At the PBEsol on HSE06 geometries level, a Ge dangling bond (backed by three Ge) with added F (charge 0; 0.4 Å into the amorphous Al2O3 from the interface; nearest its centre are F at 0.9 Å, Ge at 0.9 Å and O at 2.1 Å) in a stack of Al2O3/Ge(001) interface (remark: atoms' shifts narrowly missed their lab check; one small model of the interface; the defect has rebonded away from its first site) shows a defect-induced Ge 2p core-level binding-energy shift without final-state effects, for an individual atom 3.2 Å from the defect centre of 0.12 eV, a defect-induced O 1s core-level binding-energy shift without final-state effects, for an individual atom 3.3 Å from the defect centre of -0.07 eV, a defect-induced Al 2p core-level binding-energy shift without final-state effects, for an individual atom 3.3 Å from the defect centre of 0.28 eV, a defect-induced O 1s core-level binding-energy shift without final-state effects, for an individual atom 3.5 Å from the defect centre of -0.04 eV, a defect-induced Ge 2p core-level binding-energy shift without final-state effects, for an individual atom 3.6 Å from the defect centre of -0.17 eV and a defect-induced ΔEB(O 1s) (initial state, one atom 3.7 Å from the defect center, lower of 2 distinct values there) of -0.11 eV.